Calculated properties

In4Te2S (space group P2/m) by r2SCAN+rVV10 → volume 30.0 Å³ per atom